C12H10Br3N3O2 in P-1 by r2SCAN+rVV10 => 2p orbital population per C atom (occupied states) 2.4, DOS-weighted average of E − E_VBM over occupied C 2p states -6.02 eV, 1s orbital population per H atom (occupied states) 0.5, DOS-weighted average of E − E_VBM over occupied H 1s states -7.17 eV, 2p orbital population per O atom (occupied states) 4.8, DOS-weighted average of E − E_VBM over occupied O 2p states -4.09 eV
Hf3Pt3Sb4 in I-43d by r²SCAN => 5p orbital population per Sb atom (occupied states) 3.6, DOS-weighted average of E − E_VBM over occupied Sb 5p states -3.42 eV
La3AgSnSe7 in P63 by r2SCAN+rVV10 => 4d orbital population per Ag atom (occupied states) 9.8, DOS-weighted average of E − E_VBM over occupied Ag 4d states -3.85 eV, 5d orbital population per La atom (occupied states) 1.8, 4f orbital population per La atom (occupied states) 0.2, DOS-weighted average of E − E_VBM over occupied La 4f states -1.31 eV, 5s orbital population per Sn atom (occupied states) 1.2
NiNb4C2S4 in P2/m by r²SCAN => 3d orbital population per Ni atom (occupied states) 8.6, centre of gravity of the occupied Ni 3d states with respect to the Fermi energy -2.89 eV, 4d orbital population per Nb atom (occupied states) 4.0, 2p orbital population per C atom (occupied states) 3.2, centre of gravity of the occupied C 2p states with respect to the Fermi energy -4.69 eV, 3p orbital population per S atom (occupied states) 4.5
Bi2SbTe3 in P-3m1 by r2SCAN+rVV10 => 5p orbital population per Sb atom (occupied states) 2.8, 5s orbital population per Te atom (occupied states) 1.9, centre of gravity of the occupied Te 5s states with respect to the Fermi energy -11.51 eV, 5p orbital population per Te atom (occupied states) 4.3, centre of gravity of the occupied Te 5p states with respect to the Fermi energy -3.02 eV
YHf2Ga2 in P4/mbm by r²SCAN => 4d orbital population per Y atom (occupied states) 2.1, centre of gravity of the occupied Y 4d states with respect to the Fermi energy -1.43 eV, 5d orbital population per Hf atom (occupied states) 3.0, centre of gravity of the occupied Hf 5d states with respect to the Fermi energy -1.56 eV, 4s orbital population per Ga atom (occupied states) 1.1, centre of gravity of the occupied Ga 4s states with respect to the Fermi energy -6.64 eV
HfPt9Sn2 in P4/mmm by r²SCAN => 5d orbital population per Hf atom (occupied states) 2.9, centre of gravity of the occupied Hf 5d states with respect to the Fermi energy -4.06 eV, 5d orbital population per Pt atom (occupied states) 9.0, centre of gravity of the occupied Pt 5d states with respect to the Fermi energy -3.60 eV, 5s orbital population per Sn atom (occupied states) 1.4, centre of gravity of the occupied Sn 5s states with respect to the Fermi energy -8.34 eV
Hf2VFeAl2 in Amm2 by r²SCAN => 5d orbital population per Hf atom (occupied states) 3.1, centre of gravity of the occupied Hf 5d states with respect to the Fermi energy -1.81 eV, 3d orbital population per V atom (occupied states) 3.9, centre of gravity of the occupied V 3d states with respect to the Fermi energy -1.59 eV, 3d orbital population per Fe atom (occupied states) 6.7, centre of gravity of the occupied Fe 3d states with respect to the Fermi energy -2.50 eV
CoNi3Pt in P21/m by r²SCAN => 3d orbital population per Co atom (occupied states) 7.7, centre of gravity of the occupied Co 3d states with respect to the Fermi energy -3.13 eV, 3d orbital population per Ni atom (occupied states) 8.8, centre of gravity of the occupied Ni 3d states with respect to the Fermi energy -2.26 eV, 5d orbital population per Pt atom (occupied states) 9.0, centre of gravity of the occupied Pt 5d states with respect to the Fermi energy -4.19 eV
Ni3(PO4)2 in P-1 by r2SCAN+U => 3d orbital population per Ni atom (occupied states) 8.2, DOS-weighted average of E − E_VBM over occupied Ni 3d states -2.75 eV, 3p orbital population per P atom (occupied states) 1.0, DOS-weighted average of E − E_VBM over occupied P 3p states -5.53 eV, 2p orbital population per O atom (occupied states) 5.1, DOS-weighted average of E − E_VBM over occupied O 2p states -3.32 eV
Au2SiTe4 in I-42m by r2SCAN+rVV10 => 5d orbital population per Au atom (occupied states) 9.7, centre of gravity of the occupied Au 5d states with respect to the Fermi energy -4.36 eV, 3p orbital population per Si atom (occupied states) 2.5, 5s orbital population per Te atom (occupied states) 1.8, centre of gravity of the occupied Te 5s states with respect to the Fermi energy -11.48 eV, 5p orbital population per Te atom (occupied states) 4.3
Cu7P12S9Br7 in P63mc by r²SCAN => 3d orbital population per Cu atom (occupied states) 9.7, DOS-weighted average of E − E_VBM over occupied Cu 3d states -1.86 eV, 3p orbital population per P atom (occupied states) 3.2, 3p orbital population per S atom (occupied states) 4.2, 4p orbital population per Br atom (occupied states) 5.6, DOS-weighted average of E − E_VBM over occupied Br 4p states -2.76 eV